Calculated properties

At the r2SCAN level, YbPtZnGa (Pnma) shows an elastic shear modulus of 31 GPa and a Young's modulus E of 83 GPa.